Simulation summary

Task: estimate the DFT-HSE06 result for a C atom (bonded to 4 Si at 1.88 to 1.89 Å; 6.4 Å into the 4H-SiC from the interface) in a stack of SiO2 on 4H-SiC(1-100) (remark: one small model of the interface).
Answer: IAO atomic charge of carbon in the electronic ground state -1.06 e